Simulation summary

compound; space group; theory; remark; directionally averaged hole effective mass (harmonic mean) [mₑ]
NaInI₄; I4̄; WC; doubtful; 1.356